* CoFe4 (I4/mmm), (001)-oriented surface: r2SCAN γ_surf 2.62 J m-2
* La3S2Te (P-3m1): PBEsol V/N 27.0 A^3/atom
* Ho2Se3 (Fddd): HSE06 (remark: 4f levels left out) calculated minimum direct band gap 2.00 eV
* SrO2 (I4/mmm): DD-r2SCANH with spin-orbit coupling calculated energy band gap 6.43 eV
* YMn2Si2 (I4/mmm), (104) surface: r2SCAN γ_surf 1.68 J m-2
* AgGaS5Zn3 (P1): r2SCAN G-modulus 29 GPa, elastic modulus (E) 78 GPa
* Sn2Ge4Te7 (R-3m): r2SCAN+rVV10 calculated density 6.29 g/cm3, energy relative to competing phases 28 meV/atom, E_coh 3.22 eV per atom, D(EF) 0.41 per eV per atom
* AlGe3Ru4 (R3), (10-11)-oriented surface: r2SCAN molecular N2 adsorption energy (DFT, r2SCAN) -1.11 eV